Computed values

At the GGA-PBEsol level, Sb substituting for Se in a sheet of Nb2WS4Se2 (1 in 8) shows a substitution energy of 1.6 eV.
According to r²SCAN, oxygen-site sulfur (site 2 of 8) in W3AlO8 [P-1, triclinic] (site fraction 1/32) has a substitution energy of 4.6 eV.
According to HSE, aluminum-site germanium (site 2 of 3) in ScGa3Al3N7 [Cm, monoclinic] (site fraction 1/9) has a substitution energy of 4.4 eV.
At the LDA level, aluminum-site ruthenium in wurtzite aluminum nitride [P6_3mc, hexagonal] (site fraction 1/36) (remark: doubtful: it includes the strain energy of another functional's geometry) shows a substitution energy of 7.0 eV.